Relaxed structures from a DFT study of O at the Σ5 (001) twist grain boundary in fcc Rh

They can include metastable forms and reference structures, such as a clean host or a free molecule. Learned potentials proposed many of the starting structures, and made any amorphous part.

A bicrystal and its third vector (ORh150), relaxed in r2SCAN:
151
Lattice="6.0093 6.0093 0.0026 -6.0093 6.0093 0.0004 -1.7897 2.9976 29.0865" pbc="T T T"
Rh 1.198 3.608 0.055
Rh 1.198 9.617 0.056
Rh -1.799 6.614 1.85
Rh 4.209 6.614 1.852
Rh 0.63 1.821 2.098
Rh -0.581 4.189 2.097
Rh -4.222 5.395 2.096
Rh 1.785 5.396 2.099
Rh 0.628 7.829 2.1
Rh -3.012 9.04 2.099
Rh 2.996 9.038 2.1
Rh -0.58 10.199 2.1
Rh -1.201 2.394 3.914
Rh -2.395 4.825 3.917
Rh 3.615 4.824 3.919
Rh -0.007 6.014 3.92
Rh -3.588 7.211 3.917
Rh 2.42 7.21 3.918
Rh -1.199 8.405 3.918
Rh -0.007 12.025 3.918
Rh 1.209 3.607 3.954
Rh 1.209 9.619 3.955
Rh 0.607 1.796 5.83
Rh -0.602 4.21 5.826
Rh -4.199 5.421 5.829
Rh 1.811 5.419 5.832
Rh -1.798 6.614 5.827
Rh 4.213 6.612 5.83
Rh 0.606 7.807 5.828
Rh -2.992 9.016 5.831
Rh 3.018 9.015 5.829
Rh -0.604 10.222 5.829
Rh -1.187 2.401 7.722
Rh 1.203 3.607 7.742
Rh -2.409 4.803 7.724
Rh 0.009 6.014 7.726
Rh -3.596 7.223 7.738
Rh 2.417 7.22 7.732
Rh -1.192 8.421 7.726
Rh 1.2 9.62 7.735
Rh -2.405 10.815 7.732
Rh 0.005 12.02 7.732
Rh -0.591 4.227 9.619
Rh -4.203 5.41 9.635
Rh 1.811 5.415 9.638
Rh -1.803 6.597 9.614
Rh 4.212 6.601 9.642
Rh -5.398 7.815 9.644
Rh 0.605 7.815 9.62
Rh -3.004 9.016 9.644
Rh 3.012 9.018 9.62
Rh -0.597 10.232 9.647
Rh -1.198 2.436 11.485
Rh -2.408 4.821 11.536
Rh 0.017 6.004 11.538
Rh -3.607 7.192 11.547
Rh 2.401 7.21 11.533
Rh -1.2 8.387 11.489
Rh 1.216 9.62 11.535
Rh 1.214 3.629 11.553
Rh -2.413 10.823 11.561
Rh 0.022 12.02 11.56
Rh -0.621 4.202 13.383
Rh -1.772 6.623 13.382
Rh 4.194 6.811 13.352
Rh 0.612 7.788 13.375
Rh -5.41 7.862 13.388
Rh -2.994 8.971 13.388
Rh 3.003 9.047 13.375
Rh -0.578 10.022 13.351
Rh -4.159 5.438 13.621
Rh 1.768 5.385 13.625
O -1.193 11.422 14.546
Rh -1.166 2.45 15.465
Rh -1.22 8.376 15.467
Rh 0.019 4.836 15.707
Rh -2.401 5.987 15.706
Rh 3.419 6.032 15.742
Rh -4.75 7.21 15.698
Rh 1.184 7.223 15.715
Rh -3.642 9.626 15.706
Rh 2.442 9.613 15.719
Rh 0.206 10.802 15.74
Rh -2.974 7.822 17.539
Rh -5.418 9.011 17.541
Rh -1.79 10.204 17.532
Rh -0.593 12.64 17.53
Rh -1.783 4.199 17.551
Rh -4.168 5.413 17.6
Rh 1.783 5.413 17.603
Rh -0.601 6.625 17.552
Rh 3.018 7.825 17.559
Rh 0.608 9.009 17.558
Rh -4.796 7.219 19.448
Rh -3.596 9.613 19.449
Rh -0.003 10.821 19.448
Rh -2.38 12.023 19.448
Rh -1.192 2.406 19.456
Rh -0.007 4.805 19.473
Rh -2.377 6.021 19.47
Rh 1.212 7.213 19.474
Rh -1.188 8.42 19.456
Rh 2.414 9.62 19.472
Rh -2.996 7.811 21.35
Rh -1.8 4.206 21.36
Rh -4.203 5.416 21.361
Rh 1.818 5.41 21.364
Rh -0.582 6.618 21.368
Rh 3.018 7.808 21.358
Rh -5.396 9.021 21.353
Rh 0.609 9.025 21.358
Rh -1.796 10.22 21.357
Rh -0.585 12.624 21.362
Rh 0.018 4.811 23.262
Rh -2.393 6.008 23.26
Rh -4.798 7.224 23.258
Rh 1.212 7.223 23.262
Rh -7.206 8.416 23.259
Rh -1.198 8.418 23.258
Rh -3.593 9.618 23.257
Rh 2.415 9.618 23.258
Rh 0.017 10.822 23.263
Rh -2.391 12.016 23.263
Rh -1.782 4.212 25.156
Rh -4.197 5.42 25.159
Rh -0.592 6.615 25.157
Rh -2.993 7.808 25.158
Rh 3.018 7.809 25.16
Rh -5.405 9.016 25.161
Rh 0.603 9.015 25.16
Rh -1.783 10.222 25.16
Rh -4.197 11.431 25.162
Rh -0.591 12.624 25.159
Rh -3.593 9.618 27.037
Rh 2.415 9.617 27.036
Rh 0.007 4.824 27.073
Rh -2.379 6.017 27.072
Rh -4.808 7.211 27.07
Rh 1.201 7.212 27.072
Rh -7.195 8.405 27.072
Rh -1.187 8.404 27.075
Rh 0.007 10.833 27.073
Rh -2.379 12.028 27.073
Rh -1.807 4.189 28.89
Rh -4.173 5.395 28.886
Rh -3.016 7.83 28.892
Rh 2.995 7.83 28.894
Rh -5.382 9.041 28.891
Rh 0.627 9.04 28.891
Rh -1.807 10.199 28.893
Rh -4.173 11.406 28.888

A bicrystal and its third vector (ORh75), relaxed in r2SCAN:
76
Lattice="6.0093 0 0.0014 0 6.0093 0.0025 -1.788 3.0023 29.159" pbc="T T T"
Rh 1.198 3.606 0.055
Rh 4.212 0.609 1.849
Rh 0.63 1.827 2.097
Rh 3 3.037 2.096
Rh 5.432 4.197 2.1
Rh 1.789 5.403 2.098
Rh 2.423 1.209 3.915
Rh 4.812 2.402 3.916
Rh 3.616 4.831 3.919
Rh -0.004 6.022 3.919
Rh 1.211 3.615 3.953
Rh 4.215 0.611 5.826
Rh 0.609 1.804 5.828
Rh 3.02 3.014 5.829
Rh 5.409 4.218 5.828
Rh 1.813 5.427 5.83
Rh 2.417 1.22 7.736
Rh 4.822 2.413 7.722
Rh 1.205 3.616 7.74
Rh 3.603 4.812 7.726
Rh 0.011 6.019 7.727
Rh 0.605 1.816 9.629
Rh 3.017 3.012 9.628
Rh -0.591 4.238 9.632
Rh 1.811 5.419 9.64
Rh 4.211 6.6 9.629
Rh 2.403 1.199 11.536
Rh 4.813 2.413 11.471
Rh 1.218 3.626 11.54
Rh 3.598 4.826 11.552
Rh 0.025 6.012 11.552
Rh 0.629 1.808 13.396
Rh 2.992 3.022 13.395
Rh -0.577 4.03 13.369
Rh 4.199 6.807 13.371
Rh 1.812 5.418 13.623
O 4.818 5.418 14.58
Rh 4.819 2.414 15.538
Rh 2.423 3.594 15.767
Rh 0.197 4.801 15.792
Rh 3.432 6.035 15.792
Rh 1.208 7.241 15.763
Rh 3.028 1.821 17.621
Rh 0.602 3.004 17.622
Rh 4.227 4.199 17.61
Rh -0.596 6.636 17.608
Rh 1.815 5.417 17.69
Rh -1.187 2.414 19.524
Rh 2.414 3.618 19.533
Rh -0.008 4.813 19.531
Rh 3.639 6.024 19.531
Rh 1.218 7.215 19.535
Rh 0.614 3.018 21.424
Rh 4.214 4.212 21.432
Rh 1.815 5.418 21.437
Rh -0.581 6.623 21.438
Rh 3.018 7.816 21.424
Rh -1.194 2.413 23.331
Rh 2.419 3.614 23.328
Rh 0.021 4.817 23.334
Rh 3.62 6.012 23.334
Rh 1.214 7.229 23.332
Rh 0.607 3.012 25.232
Rh 4.229 4.217 25.23
Rh 1.815 5.426 25.232
Rh -0.589 6.62 25.229
Rh 3.02 7.814 25.232
Rh 2.419 3.614 27.107
Rh 0.009 4.83 27.144
Rh 3.633 6.024 27.146
Rh 1.204 7.217 27.143
Rh -1.183 8.41 27.147
Rh 0.631 3.037 28.96
Rh 4.206 4.195 28.965
Rh 1.839 5.401 28.959
Rh 2.996 7.835 28.967
